DFT results

According to HSE06, the Si-N pair (Si_Zr–N_O) in monoclinic zirconium oxide (charge 0, spin 1/2, on the O site with 4 Zr at a mean 2.21 Å, about C1 symmetry, nucleus: Zr with 6 O at 2.03 to 2.26 Å and 1 N at 2.46 Å, 2.46 Å from the atom with the most spin) (remark: this charge is never the stable one; the isotropic part lacks core polarization) has a ⁹¹Zr anisotropic hyperfine coupling constant b (A∥ = a + 2b) of -2.91 MHz.